DFT results

## methylated amorphous SiO2 with 2.8 Si-CH3/nm² and 1.4 OH/nm² (model of SiOCH), reaction OH* + Hacac → acac* + H2O (Hacac = acetylacetone (enol)), lateral cell area: 1.45 nm²
r2SCAN+rVV10 results
remark: one patch of a glass that a learned potential made; the slab may have a lower form
length of the new Si-O bond in the product: 1.63 Å

## Si(100) (2×1) dimer surface, one OH and one H per dimer, OH on the same-side atom of successive dimers, reaction O-H* + SiH2(NEt2)2 → O-SiH2(NEt2)* + HNEt2 (first ligand exchange), 1.18 nm² slab cell
r2SCAN+rVV10 results
length of the new Si-O bond in the product: 1.64 Å